Simulation summary

monoclinic CsGeICl2 in Cm, monoclinic by r2SCAN+rVV10 shifted to the HSE06 gap => direct absorption at 589 nm 9.5 per μm
monoclinic As4Se2S3 in C2/c, monoclinic by r2SCAN+rVV10 shifted to the HSE06 gap => direct absorption at 589 nm 5.8 per μm